Within RPBE-D3(0) on r²SCAN+rVV10 geometries, one H2 molecule on free-standing graphene with a trivacancy (remark: r2SCAN+rVV10 missed its lab check on the few such cases measured; the molecule can also react with the sheet) is found to have an adsorption energy (in its physisorption well, negative if bound) of -0.063 eV.
Within r²SCAN+rVV10, the reaction GaCl(g) → GaCl* (adsorption of a growth species) on H-terminated InN(0001̄) (three-quarters of the surface atoms H-terminated, A = 1.30 nm² per cell) (remark: not checked against measurements) is found to have an adsorption energy (negative if bound) of -1.81 eV.
Within r²SCAN+rVV10 on rescaled rev-vdW-DF2 geometries, the atomic B adsorbate on the Ir(100) slab (B coverage 1.7 atoms/nm², lowest-energy site) (remark: the same calculation in rev-vdW-DF2 missed its lab check on pure metals; the real surface reconstructs, unlike this one) is found to have an adsorption energy (B taken from gaseous BH3 minus 3/2 H2, negative if exothermic) of -2.63 eV.
Within HSE06-D3(BJ) on r²SCAN+rVV10 geometries, one He atom + pristine 1L-MoTe₂ (1H phase, no substrate) (remark: r2SCAN+rVV10 missed its lab check on the few such cases measured) is found to have an adsorption energy (in its physisorption well, negative if bound) of -0.009 eV and an energy relative to the free gas (in its well within the opening) of 3.00 eV.
Within RPBE//r²SCAN+rVV10, the reaction GaCl(g) → GaCl* (adsorption of a growth species) on bare InAs(001)-β2(2×4) (2.96 nm² simulation cell) (remark: not checked against measurements) is found to have an adsorption energy (negative if bound) of -0.48 eV.
the atomic P adsorbate on the Mo(100) slab (P coverage 1.3 atoms/nm², lowest-energy site) was studied in rev-vdW-DF2 (remark: this method missed its lab check on pure metals), where its adsorption energy (P taken from gaseous PH3 minus 3/2 H2, negative if exothermic) equals -3.40 eV.
The reaction InCl(g) → InCl* (adsorption of a growth species) on clean GaSb(110) surface (1.58 nm² simulation cell) was studied in rev-vdW-DF2//r²SCAN+rVV10 (remark: not checked against measurements), where its adsorption energy (negative if bound) equals -1.29 eV.
The reaction Sb2(g) → Sb2* (adsorption of a growth species) on bare Si(111)-(2×2) surface with adatoms (1.54 nm² simulation cell) was studied in rev-vdW-DF2//r²SCAN+rVV10 (remark: not checked against measurements; a bond of the slab itself opens), where its adsorption energy (negative if bound) equals -3.58 eV.
Within HSE06-D3(BJ) on r²SCAN+rVV10 geometries, one H2S molecule on free-standing monolayer h-BN with a ten-atom hole (two fused rings) whose 8 rim atoms each carry one H (the relaxed defect's two sides differ, and one is called the upper) (remark: r2SCAN+rVV10 missed its lab check on the few such cases measured) is found to have an adsorption energy (in its physisorption well on the upper side, negative if bound) of -0.237 eV.
atomic F on the Al-terminated θ-CuAl2(001) surface (F coverage 1.4 atoms/nm², lowest-energy site) was studied in RPBE on rescaled rev-vdW-DF2 geometries (remark: the same calculation in rev-vdW-DF2 missed its lab check on pure metals; not fully relaxed), where its adsorption energy (F taken from gaseous HF minus ½ H2, negative if exothermic) equals -1.57 eV.
the atomic S adsorbate on the Pt(111) slab (S coverage 2.1 atoms/nm², lowest-energy site) was studied in BEEF-vdW on rescaled rev-vdW-DF2 geometries (remark: the same calculation in rev-vdW-DF2 missed its lab check on pure metals), where its adsorption energy (S taken from gaseous H2S minus H2, negative if exothermic) equals -1.80 eV.
the phosphorus atom adsorbed on the Si termination of NbSi₂(101̄2) (P coverage 1.0 atoms/nm², lowest-energy site) was studied in rev-vdW-DF2 (remark: this method missed its lab check on pure metals), where its adsorption energy (P taken from gaseous PH3 minus 3/2 H2, negative if exothermic) equals -1.48 eV.